Computed values

Compound & Space group & Case & Theory & Remark & Result \\
\hline
Mn3Ge5 & P-4n2 & - & r2SCAN meta-GGA & - & density 7.28 g/cm3; energy relative to the most stable decomposition products 151 meV/atom; atomization energy per atom 3.60 eV atom⁻¹; density of states at the Fermi level 0.56 per eV per atom \\
monoclinic CON2S2 & C2/c, monoclinic & - & HSE06+D3 & - & enthalpy of formation 0.07 eV atom⁻¹ \\
monoclinic Ta2S5 & C2/m, monoclinic & - & r2SCAN meta-GGA & - & mean atomic volume 22.7 A^3/atom \\
MgNb2N4 & P3 & - & r2SCAN+rVV10 & the magnetic order is undecided & net spin moment 0.01 μB per atom \\
cubic HfSb & P2_13, cubic & (100) facet & DFT (PBEsol) & - & surface energy σ 1.31 J/m2 \\
Ta7B2 & P2/m & - & r2SCAN meta-GGA & - & net spin moment 0.00 μB per atom \\
triclinic Zn3CdSi4As8 & P1, triclinic & - & HSE06, with r2SCAN's spin-orbit correction & - & computed bandgap of the PV cell absorber 1.66 eV \\
trigonal AlNi4PSe4 & P3m1, trigonal & - & r2SCAN+rVV10 & - & enthalpy of formation -0.54 eV atom⁻¹ \\
cubic InTlSiF6 & Fm-3m, cubic & - & r2SCAN+rVV10 & - & enthalpy of formation -2.82 eV atom⁻¹ \\
monoclinic CmPS3 & P2_1/c, monoclinic & - & r2SCAN+rVV10 & - & mean atomic volume 20.5 A^3/atom \\
triclinic ReGaI6 & P-1, triclinic & - & r2SCAN+rVV10 & - & density 5.25 g/cm3; energy relative to the most stable decomposition products 69 meV/atom; atomization energy per atom 2.71 eV atom⁻¹ \\
hexagonal Ni5Sc & P6/mmm, hexagonal & (11-21) facet & r2SCAN meta-GGA & - & work function Φ 4.44 eV \\
Li4Cu9AlAs2Cl2 & P4mm & - & r2SCAN meta-GGA & - & density 5.51 g/cm3; energy relative to the most stable decomposition products 32 meV/atom; atomization energy per atom 3.59 eV atom⁻¹; density of states at the Fermi level 0.16 per eV per atom \\
tetragonal ScSr4O5 & I4/m, tetragonal & - & r2SCAN meta-GGA & - & mean atomic volume 18.3 A^3/atom \\
hexagonal VCrTe4 & P-6m2, hexagonal & - & r2SCAN+rVV10 & - & density 6.47 g/cm3; energy relative to the most stable decomposition products 149 meV/atom; atomization energy per atom 3.43 eV atom⁻¹; density of states at the Fermi level 0.13 per eV per atom \\
tetragonal Pt3Ni2 & P4/m, tetragonal & - & PBEsol, harmonic & - & softest optical mode frequency at q = 0 in GGA-PBEsol (negative if unstable) 94 cm⁻¹; highest Γ-point phonon frequency without LO-TO splitting (PBEsol) 235 cm⁻¹; PBEsol-calculated frequency of the lowest-lying cell-doubling phonon (negative for an unstable mode) 58 cm⁻¹; PBEsol minimum phonon frequency ω_min (negative if imaginary, otherwise set to 0) 0 cm⁻¹; upper edge of the PBEsol phonon spectrum 247 cm⁻¹; PBEsol mean phonon frequency ⟨ω⟩ 152 cm⁻¹ \\